Simulation summary

DFT (PBE) predicts that t-hafnium oxide (biaxially strained by -1% in the (001) plane) (remark: doubtful) has a birefringence Δn (ne − no) of -0.099. DFT (PBEsol) gives fluorite thorium dioxide (+3.6% shear deformation between [001] and [110]) a lowest optical phonon frequency at Γ (imaginary shown as negative) of 268.5 cm^-1. DFT (PBE) gives HfSi2O6 (C222) a longest Hf bond length in the first coordination shell of 1.954 Å. PBE+D4 gives BiGaO3 (C2/m) (ε_[001] = +0.8%, uniaxial) an average volume per atom of 13.7 A^3/atom. DFT (PBE) gives F12PdPtRb4 (R-3m) (biaxially strained by -2.4% in the (0001) plane) a lattice constant a of 6.090 Å, a c of 31.23 Å, a mass per unit volume of 4.327 g/cm^3, an average nearest-neighbor distance ⟨dNN⟩ of 2.202 Å, a shortest center-to-vertex distance in the F coordination polyhedron of 1.948 Å and a longest F bond length in the first coordination shell of 1.968 Å. PBE0@PBE gives CdMgO4Zn2 (Amm2) a theoretical minimum direct band gap of 3.046 eV. DFT (PBE) gives Se4V3 (C2/m) (moments aligned ferromagnetically) a theoretical band-gap energy of 0.00 eV. DFT (PBE) gives diamond (carbon) (biaxially strained by +1% in the (001) plane) a lowest optical phonon frequency at Γ (imaginary shown as negative) of 1265 cm^-1, an average ε∞ of 5.887, a n∞ (orientational average) of 2.426 and a birefringence Δn (ne − no) of -0.029. Measurements on unstrained C (diamond, Fd-3m) find an electronic permittivity of 5.66 (square of refractive index) and a refractive index of 2.42 (at 514.5 nm). Measurements on unstrained C (graphite, P63/mmc) find a size of the birefringence of 0.5 (single crystal). PET-OMAD-S (machine-learned potential) predicts that Ag2Zr (I4/mmm) has an average volume per atom of 18.3 A^3/atom. MACE-MPA-0 (machine-learned potential) predicts that Ba2O9SrZr3 (Cmmm) has a formation enthalpy of -3.37 eV per atom. DFT (r2SCAN) predicts that rhombohedral potassium hexafluoroarsenate has a bulk elastic modulus of 23 GPa. DFT (PBE) predicts that zinc-blende GaP (F-43m) has a lattice constant a of 5.504 Å, a mass per unit volume of 4.012 g/cm^3, an average nearest-neighbor distance ⟨dNN⟩ of 2.383 Å and a shortest Ga nearest-neighbor distance of 2.383 Å. Experiment gives GaP (F-43m) a = 5.45 Å (300 K) and a density of 4.138 g/cm³ (cubic, 300 K). DFT (PBEsol) gives ordered W0.6Mo0.4 (C2/m) (biaxially strained by -2% in the (010) plane) a DOS near EF (about ±0.2 eV) of 0.527 states/eV per atom. DFT (PBEsol) predicts that Li2NbO6Ta (R-3) (pressure: 12 GPa) has a theoretical minimum direct band gap of 2.991 eV. vdW-DF-C09 predicts that BaBi2Pd2 (P4/mmm) has a theoretical band-gap energy of 0.00 eV. DFT (PBE) gives ordered Hf0.375Ti0.625Si (Pm) (biaxially strained by +1% in the (001) plane) a strain energy of 2.780 meV/atom and a mean in-plane stress σ∥ (positive = tensile) of 2.979 GPa.